Computed values

compound & space group & system & method & work function [eV] \\
\hline
Fe2Co13 & C2/m & (010) surface & r²SCAN & 4.88 \\
monoclinic Cu1 Zr2 & C2/m & (010) facet & r²SCAN & 3.34 \\
perovskite-type CeRh3B & - & (221) facet & r2SCAN+rVV10 & 3.86 \\
trigonal In3 Pt2 & P-3m1 & (0001) facet & r2SCAN+rVV10 & 4.19 \\